Simulation summary

Task: estimate the hybrid DFT (HSE06) result for TlPSSe2 [Immm] (same cell size and shape as CsPSSe2).
Answer: theoretical band gap 2.31 eV